Computed values

chalcopyrite AgInSe2 (I-42d), (110) surface, 10.9 Å film by HSE06 => electron affinity χ 4.48 eV
WMoTe2Se2, sheet by GLLB-SC => theoretical E_gap 1.90 eV
CoNi4 (No. 12), (001) surface plane, t_film = 5.2 Å by WC (remark: doubtful: it includes the strain energy of another functional's geometry) => surface energy 3.02 J m⁻²
ZrCuSiAs (No. 129), Ge_Si center, +2% biaxial strain in the (001) plane (indexed on the ordered cell), 25% Ge doping by PBE => average DOS within approximately ±0.4 eV of the Fermi level 0.209 states/eV per atom